Simulation summary

When the (100) face of SrPd<sub>2</sub>Si<sub>2</sub> (space group I4/mmm) (4.3 Å thick layer) is calculated with AM05 (remark: doubtful: it includes the strain energy of another functional's geometry), the surface energy is 1.16 J/m2.